Simulation summary

compound; space group; case; theory; remark; result
4H-SiC; -; Se replacing C (Se_C), ground-state configuration in each charge state; HSE06; not checked against measurements; "defect level E(+1/0) − Ev, hydrostatic strain with ΔV/V₀ = -1.5% 2.721 eV; defect level E(+1/0) − Ev, hydrostatic strain with ΔV/V₀ = +1.5% 2.684 eV; (+1/0) charge transition level above the VBM at -2% biaxial strain in the (001) plane 2.679 eV; (+1/0) charge transition level above the VBM at +2% biaxial strain in the (001) plane 2.524 eV; Fermi level above EV at which the stable charge state changes between +1 and 0, for the lowest-energy defect orientation at -1% strain under uniaxial stress along [100] 2.630 eV; Fermi level above EV at which the stable charge state changes between +1 and 0, for the lowest-energy defect orientation at +1% strain under uniaxial stress along [100] 2.640 eV"
monoclinic Ga2O3; -; Ti-O pair (Ti_Ga–O_i), ground-state configuration in each charge state; HSE06; "the pair may not be bound; the supercell may bias an open shell's anisotropy; not checked against measurements"; "defect level E(+2/+1) − Ev, hydrostatic strain with ΔV/V₀ = -1.5% 0.698 eV; defect level E(+2/+1) − Ev, hydrostatic strain with ΔV/V₀ = +1.5% 0.740 eV; (+2/+1) charge transition level above the VBM at -2% biaxial strain in the (001) plane 0.682 eV; defect level E(+2/+1) − Ev, uniaxially stressed along [100] to -1% strain 0.722 eV; defect level E(+2/+1) − Ev, uniaxially stressed along [100] to +1% strain 0.711 eV"
m-ZrO2; -; Pt replacing Zr (Pt_Zr), ground-state configuration in each charge state; HSE06; not checked against measurements; "defect level E(0/-2) − Ev, hydrostatic strain with ΔV/V₀ = -1.5% 2.985 eV; defect level E(0/-2) − Ev, hydrostatic strain with ΔV/V₀ = +1.5% 2.874 eV; (0/-2) charge transition level above the VBM at -2% biaxial strain in the (001) plane 3.309 eV; (0/-2) charge transition level above the VBM at +2% biaxial strain in the (001) plane 2.657 eV; defect level E(0/-2) − Ev, uniaxially stressed along [100] to -1% strain 2.962 eV; defect level E(0/-2) − Ev, uniaxially stressed along [100] to +1% strain 2.892 eV"
rutile GeO2; P42/mnm; vacancy of O next to a vacancy of O, in its lowest form at each charge; HSE06; "the supercell may bias an open shell's anisotropy; a charge isn't stable at this strain; not checked against measurements"; "defect level E(+2/+1) − Ev, hydrostatic strain with ΔV/V₀ = -1.5% 3.071 eV; (+2/+1) charge transition level above the VBM at -2% biaxial strain in the (001) plane 3.053 eV; defect level E(+2/+1) − Ev, uniaxially stressed along [100] to -1% strain 3.048 eV"
GaN; -; B-Li pair (B_Ga–Li_Ga), ground-state configuration in each charge state; HSE06; not checked against measurements; "defect level E(-1/-2) − Ev, hydrostatic strain with ΔV/V₀ = -1.5% 1.396 eV; defect level E(-1/-2) − Ev, hydrostatic strain with ΔV/V₀ = +1.5% 1.434 eV; (-1/-2) charge transition level above the VBM at -2% biaxial strain in the (001) plane 1.324 eV; (-1/-2) charge transition level above the VBM at +2% biaxial strain in the (001) plane 1.367 eV; Fermi level above EV at which the stable charge state changes between -1 and -2, for the lowest-energy defect orientation at -1% strain under uniaxial stress along [100] 1.365 eV; Fermi level above EV at which the stable charge state changes between -1 and -2, for the lowest-energy defect orientation at +1% strain under uniaxial stress along [100] 1.396 eV"
wurtzite AlN; P63mc; Ag on Al's site, in its lowest form at each charge; HSE06; not checked against measurements; "defect level E(0/-1) − Ev, hydrostatic strain with ΔV/V₀ = -1.5% 1.738 eV; defect level E(0/-1) − Ev, hydrostatic strain with ΔV/V₀ = +1.5% 1.703 eV; (0/-1) charge transition level above the VBM at +2% biaxial strain in the (001) plane 1.445 eV; Fermi level above EV at which the stable charge state changes between 0 and -1, for the lowest-energy defect orientation at -1% strain under uniaxial stress along [100] 1.809 eV; Fermi level above EV at which the stable charge state changes between 0 and -1, for the lowest-energy defect orientation at +1% strain under uniaxial stress along [100] 1.711 eV"
θ-Al2O3; C2/m; vacancy of Al next to interstitial H, in its lowest form at each charge; HSE06; "the supercell may bias an open shell's anisotropy; not checked against measurements"; "defect level E(0/-1) − Ev, hydrostatic strain with ΔV/V₀ = -1.5% 0.991 eV; defect level E(0/-1) − Ev, hydrostatic strain with ΔV/V₀ = +1.5% 1.071 eV; (0/-1) charge transition level above the VBM at -2% biaxial strain in the (001) plane 0.876 eV; (0/-1) charge transition level above the VBM at +2% biaxial strain in the (001) plane 1.205 eV; defect level E(0/-1) − Ev, uniaxially stressed along [100] to -1% strain 0.993 eV; defect level E(0/-1) − Ev, uniaxially stressed along [100] to +1% strain 1.070 eV"
Si; -; B-In pair (B_Si–In_Si), ground-state configuration in each charge state; HSE06; the spin is unsure; "defect level E(0/-1) − Ev, hydrostatic strain with ΔV/V₀ = -1.5% 0.231 eV; defect level E(0/-1) − Ev, hydrostatic strain with ΔV/V₀ = +1.5% 0.265 eV; charge transition level ε(0/-1) relative to the VBM at -2% biaxial strain in the (001) plane, most favorable defect orientation 0.167 eV; charge transition level ε(0/-1) relative to the VBM at +2% biaxial strain in the (001) plane, most favorable defect orientation 0.131 eV; Fermi level above EV at which the stable charge state changes between 0 and -1, for the lowest-energy defect orientation at -1% strain under uniaxial stress along [110] 0.193 eV; Fermi level above EV at which the stable charge state changes between 0 and -1, for the lowest-energy defect orientation at +1% strain under uniaxial stress along [110] 0.229 eV"